{"compound": "(010)-oriented Ag2GeS3 surface", "space_group": "No. 36", "method": "r2SCAN", "surface energy γ [J/m2]": 0.28}
{"compound": "AgCoF6", "space_group": "P-1", "method": "r2SCAN", "V/N [Å^3/atom]": 12.2}
{"compound": "(121)-oriented YNi2Ga5 surface", "space_group": "No. 71", "system": "spin-unpolarized", "method": "r2SCAN", "WF [eV]": 4.26}
{"compound": "NaGaTe2", "space_group": "No. 140", "method": "DD-RSH-CAM with spin-orbit coupling", "calculated DD-RSH-CAM E_g(min. direct) − E_g(fundamental) [eV]": 0.25}
{"compound": "Mo4N3", "space_group": "No. 139", "method": "r2SCAN", "D_calc [g/cm^3]": 9.18, "E_hull (compound itself excluded from the hull) [meV atom⁻¹]": 221, "cohesive energy [eV atom⁻¹]": 5.52, "density of states at the Fermi energy [per eV per atom]": 0.65}
{"compound": "TaAu4", "space_group": "I4/mmm", "method": "r2SCAN", "net magnetic moment μ [μ_B/atom]": 0.00}
{"compound": "CaBi3O6", "space_group": "No. 148", "method": "r2SCAN+rVV10", "minimum principal-axis plasma energy ħω_p,min [eV]": 1.04, "intermediate principal plasma energy normalized to the largest": 0.23, "solar absorptance of a flat surface [%]": 73, "luminous transmittance in daylight (10 nm film) [%]": 82, "−Re(ε)/Im(ε) at a wavelength of 633 nm": 0.00, "R(633 nm) [%]": 15}
{"compound": "HoS", "space_group": "No. 225", "method": "linear response in PBEsol", "total EPC strength": 0.61}